Calculated properties

| Crystal | Symmetry | Case | Method | Remark | Result |
|---|---|---|---|---|---|
| HfZrTi₆Ge₄ (hafnium zirconium titanium germanide) | #38 | - | r²SCAN | - | lattice constant a 5.294 Å; lattice constant b 5.292 Å; lattice constant c 14.63 Å; density 6.865 g/cm³; mean distance to the nearest neighbour 2.690 Å |
| Zr6GeP2 | P-62m | - | r²SCAN | - | density 6.535 g/cm³; mean distance to the nearest neighbour 2.762 Å; lattice constant a 7.216 Å; lattice constant c 3.842 Å; mean distance from the Ge site to its 9 nearest neighbours 2.777 Å |
| Zr₂PdNiSi₄ (zirconium palladium nickel silicide) | #6 | - | PET-OMat-S (machine-learned potential) | - | energy of formation -0.45 eV/atom |
| EuCu₂Si₂ (europium copper silicide) | #139 | - | GGA-PBEsol | - | computed band gap 0.00 eV |
| MgCdMo₂O₈ (magnesium cadmium molybdenum oxide) | #3 | - | GGA-PBEsol | - | energy of formation -2.08 eV/atom |
| YSn₂ intermetallic | #63 | - | vdW-DF3-opt2 | - | volume 25.8 Å³/atom |
| Ge₃SeSn₂Te₄ | #8 | - | PET-OMat-S (machine-learned potential) | without LO-TO splitting | top optical phonon 175 cm-1 |
| Cu₄LiAl intermetallic | #12 | under uniaxial strain of -1% in the [001] direction | HSE | - | computed band gap 0.00 eV |